{"compound": "MoS4Ta", "space_group": "P-6m2", "method": "PBE+D3(BJ)", "c44 [GPa]": 13.43}
{"compound": "Hf4CN2", "space_group": "I-4m2", "method": "PET-OMAD-S (machine-learned potential)", "c44 [GPa]": 113.8}
{"compound": "InP2Tl", "space_group": "R3m", "method": "SevenNet-l3i5 (machine-learned potential)", "c44 [GPa]": 25.75, "Poisson's ratio (Hill)": 0.233, "longitudinal sound speed in the polycrystalline material [km/s]": 3.777, "polycrystalline shear wave velocity [km/s]": 2.229, "Θ_D (elastic) [K]": 244.6}
{"compound": "Ca3La3Cd2", "space_group": "R-3m", "method": "SevenNet-l3i5 (machine-learned potential)", "c44 [GPa]": 8.95, "frequency of the highest optical mode at Γ in the computed cell [cm-1]": 182.5, "Poisson's ratio (Hill)": 0.297, "longitudinal sound speed in the polycrystalline material [km/s]": 2.858, "polycrystalline shear wave velocity [km/s]": 1.535, "Θ_D (elastic) [K]": 158.6}